DFT results

compound; symmetry; system; theory; remark; result
cubic CaMn3O4; Pm-3m, No. 221; -; r2SCAN+U, Reuss's bound at 300 K; -; B_Reuss at room temperature at the r2SCAN+U level 138.2 GPa
triclinic ZrMo6S8; P-1, No. 2; -; r²SCAN; -; ΔH_f -0.98 eV/atom
triclinic B2NOF7; P1, No. 1; -; r2SCAN+rVV10; -; net magnetic moment μ 0.00 μB/atom
BaTiHO2; P4/mmm; -; r²SCAN; -; "theoretical density 5.61 g/cm^3; energy relative to competing phases 17 meV/atom; crystal binding energy relative to isolated atoms 5.39 eV/atom; DOS at E_F 0.18 per eV per atom"
tetragonal Sr3PbSeS3; P4/nmm, No. 129; -; HSE; -; theoretical energy gap 1.52 eV
half-Heusler TiNiPb; F-43m; -; r²SCAN; -; "theoretical density 9.64 g/cm^3; energy relative to competing phases -31 meV/atom; crystal binding energy relative to isolated atoms 4.35 eV/atom"
monoclinic Nd(OH)2F; P21/m, No. 11; -; HSE; 4f levels left out; theoretical min. direct gap 6.39 eV
rhombohedral Gd3LuGe4O14; R-3m, No. 166; temperature: 300; Boltzmann equation in r2SCAN; without scattering by spins; "average lattice thermal conductivity at room temperature (r2SCAN) 3.6 W/(m K); lattice contribution to the thermal conductivity along the least conducting axis at room temperature, calculated by solving the BTE with the r²SCAN functional 3.48 W/(m K); max-to-min anisotropy ratio of the phonon thermal conductivity at room temperature from r²SCAN BTE calculations 1.12"